Computed values

| Compound | Symmetry | Functional | Volume [Å³ per atom] |
|---|---|---|---|
| WOSCl$_{2}$ | Imm2 | r²SCAN+rVV10 | 24 |
| KLuZn2Ge2 | P-3m1 | r2SCAN | 23 |
| BaNiCuP$_{2}$ | I$\bar{4}$m2 | PBEsol | 18 |
| Sn$_{2}$SeBr$_{2}$ | P$\bar{3}$m1 | r²SCAN+rVV10 | 31 |